Calculations on GaCuPd2 (P4/mmm, tetragonal) with DFT (PBEsol) yield a V/N of 13.5 Å^3/atom. With DFT (PBEsol), we obtain for O3-CoNaO2 (R-3m, rhombohedral) a V/N of 9.3 Å^3/atom.